Calculated properties

Within PET-MAD-S 1.6 (machine-learned potential), Ca3PbF8 (P4/mmm) is found to have a ΔEf of -3.8 eV/atom. Within MS2, TeSe5 (C2) (C2-ordered, unlike-pair fraction 33%) (remark: doubtful: it includes the strain energy of another functional's geometry) is found to have a ΔEf of 0.0 eV/atom. Within PBE+D3(BJ), CsRbLu2Se4 (P1) (remark: doubtful: it includes the strain energy of another functional's geometry) is found to have a ΔEf of -1.8 eV/atom. In the lab, Zr5Si3 (P63/mcm) shows a formation enthalpy of -138 kcal/mol, or -0.748 eV/atom (298 K). Within PET-OMat-S (machine-learned potential), Zr5Si3 (I4/mcm) is found to have a ΔEf of -0.8 eV/atom.